First-principles data

When rutile tin dioxide is calculated with DFT (r2SCAN), the incompressibility is 207 GPa. Measurements on it find a bulk modulus of 200 GPa (cassiterite, isothermal).